{"formula": "spinel CoFe2O4", "sg": "Fd-3m", "measured": "density = 5.29 g/cm³ (spinel, X-ray density)", "xc": "HSE06", "calculated least direct gap [eV]": 2.45, "density [g/cm³]": 5.20}
{"formula": "SrBe3O4", "sg": "P-62c", "xc": "HSE06", "calculated least direct gap [eV]": 5.72}